TaP (space group P-6m2) was studied in WC (remark: doubtful: it includes the strain energy of another functional's geometry), where its E_form equals -1.00 eV per atom.
An atomically thin sheet of ordered NbWTe1.5Se2.5 was studied in MACE-MPA-0 (machine-learned potential), where its E_form equals -0.56 eV per atom.
Within RPBE, La2YAlO6 (space group P2_1) (remark: doubtful: it includes the strain energy of another functional's geometry) is found to have an E_form of -3.28 eV per atom.
A sheet of Bi4S3Se3 was studied in PET-OMat-S (machine-learned potential) (remark: doubtful: it includes the strain energy of another functional's geometry), where its E_form equals -0.32 eV per atom.
Within DFT (PBEsol), ordered PtSe0.5Te1.5 (space group Cm) (remark: doubtful) is found to have an E_form of -0.41 eV per atom.
Cd2Sn3O8 (space group C2/m) was studied in SCAN (remark: doubtful: it includes the strain energy of another functional's geometry), where its E_form equals -1.66 eV per atom.
Within r2SCAN meta-GGA, SiO2 (space group C222_1) (remark: doubtful: it includes the strain energy of another functional's geometry) is found to have an E_form of -3.05 eV per atom. When SiO2 (α) is measured, the formation enthalpy is -910.7 kJ/mol (single crystal, 298.15 K, calorimetry).
Within SevenNet-l3i5+D3(BJ) (machine-learned potential), tetragonal LiErO2 is found to have an E_form of -3.06 eV per atom.
Within r2SCAN meta-GGA, CsKPO3F (space group Pnma) is found to have an E_form of -2.63 eV per atom.
InGaO3 (space group Pna2_1) was studied in DFT-LDA (remark: doubtful: it includes the strain energy of another functional's geometry), where its E_form equals -2.04 eV per atom.
Within DFT-LDA, a sheet of VGe2As (space group R3m) (1 layer) (remark: doubtful: it includes the strain energy of another functional's geometry) is found to have an E_form of 0.22 eV per atom.
Within AM05, CsTlPb2Br6 (space group Pmn21) is found to have an E_form of -1.24 eV per atom.
Within MS2, Ga4Al2AsP5 (space group P1) (remark: doubtful: it includes the strain energy of another functional's geometry) is found to have an E_form of -0.50 eV per atom.
Sb2STe2 (space group R3m) was studied in PBE+D3(BJ), where its E_form equals -0.17 eV per atom.
In2Ga2As3N (space group Fmm2) was studied in revPBE (remark: doubtful: it includes the strain energy of another functional's geometry), where its E_form equals -0.13 eV per atom.
Within SevenNet-l3i5 (machine-learned potential), Ni4FeRu3 (space group R-3m) is found to have an E_form of 0.13 eV per atom.
Within DFT (PBEsol), ordered Hf0.5Zr0.5WSi2 (space group Pm) is found to have an E_form of -0.46 eV per atom.
WPtPd (space group Imm2) was studied in MACE-MPA-0 (machine-learned potential), where its E_form equals -0.26 eV per atom.
A sheet of Sb2Se2Te (space group R-3m) (1 layer) was studied in SevenNet-l3i5+D3(BJ) (machine-learned potential), where its E_form equals -0.13 eV per atom.
An atomically thin sheet of WSSe (space group P3m1) (1L nanosheet) was studied in r2SCAN+D3(BJ), where its E_form equals -0.70 eV per atom.
Within r2SCAN meta-GGA, ordered In0.75Al0.125Ga0.125P0.25Sb0.75 (space group Imm2) is found to have an E_form of -0.25 eV per atom.
CdZnGeO4 (space group Pmma) was studied in r2SCAN meta-GGA, where its E_form equals -1.55 eV per atom.
Within r2SCAN meta-GGA, ordered Hf0.5Ti0.5Ge0.5Si0.5O4 (space group Pm) is found to have an E_form of -2.85 eV per atom.
ordered HgS0.5Se0.5 (space group P3m1) was studied in SCAN (remark: doubtful: it includes the strain energy of another functional's geometry), where its E_form equals -0.17 eV per atom.